DFT results

MgNiTi2O6 in R3 by r2SCAN+U -> first moment of the normalized magnesium partial phonon density of states 318 cm⁻¹, first moment of the normalized nickel partial phonon density of states 215 cm⁻¹, first moment of the normalized titanium partial phonon density of states 330 cm⁻¹, first moment of the normalized oxygen partial phonon density of states 454 cm⁻¹
trigonal MgAg<sub>5</sub>SbO<sub>6</sub> in No. 163, T = 600 K by DFT (r2SCAN) -> phonon thermal conductivity (κ<sub>ph</sub>) 1.3 W/(m K), κ<sub>lat</sub> without phonon-isotope scattering 1.3 W/(m K), phonon thermal conductivity for a grain size of 100 nm 1.2 W/(m K), phononic thermal diffusivity 0.44 mm²/s, volumetric specific heat at constant volume 2.95 MJ/(m³ K), anharmonic phonon linewidth as a percentage of phonon frequency (weighted by heat capacity) 7.5